Calculated properties

| Crystal | System | Theory | Remark | Reaction energy with each species adsorbed separately [eV] |
|---|---|---|---|---|
| the reaction Si3H8* → SiH3SiH2SiH2* + H* on Si-terminated MnP-type RhSi(011) (axes b < a < c) precovered with 8.8 Cl per nm² | 1.58 nm² cell | r2SCAN+rVV10//rev-vdW-DF2 | not checked against measurements | -1.63 |